First-principles data

- SrMgGe (P$\bar{6}$m2): PET-OMat-S (machine-learned potential) (remark: without LO-TO splitting) highest zone-center phonon frequency 275 cm-1
- sphalerite zinc telluride: PBEsol bulk modulus 52 GPa; vs observed: bulk modulus = 51 GPa (zincblende)
- B2AlN3 (Imm2): LDA (remark: doubtful) hole mass (harmonic mean over directions) 0.787 m_e
- PtCoO2 (R-3m): PBEsol volume 10.1 Å³/atom
- ordered Sc$_{0.5}$In$_{0.5}$N (P4/mmm): PBE lowest optical phonon at the zone centre (negative if imaginary) 147.6 cm⁻¹
- GaAl$_2$P$_2$Sb (I$\bar{4}$m2): PET-OMat-S+D3(BJ) (machine-learned potential) formation energy -0.29 eV/atom
- AlB2-type TaB2 (P6/mmm): rev-vdW-DF2 density of states within about 0.2 eV of the Fermi level 0.339 states/eV per atom, mean Fermi velocity 8.632 10⁵ m/s
- rubidium indium selenide (R$\bar{3}$m): HSE06@PBE calculated smallest direct gap 2.077 eV